Simulation summary

crystal & case & functional & remark & O K-edge XANES onset energy at σ = 0.25 Mb [eV] & E$_{centroid}$ (O K-edge XAS, 528–548 eV) [eV] & O K-edge XANES peak energy (peak 1 of 3) [eV] & absorption peak position E$_{peak}$ at the O K edge (peak 2 of 3) [eV] & energy position of peak 3 of 3 in the O K-edge absorption spectrum [eV] \\
\hline
a-InGaZnO$_{4}$ (cooling rate 3 K/ps) & O atom (neighbours Ga at 1.86 Å (which has 5 O), Zn at 1.88 Å (5 O), In at 2.10 Å (6 O), Zn at 2.15 Å (5 O)), no defects, quench #3, broadening = 1 eV, energy calibrated to expt. ZnO peak & r2SCAN with a full core hole & such values missed their lab check; a learned potential made the glass & 532.24 & 539.42 & 534.4 & 539.1 & 541.2 \\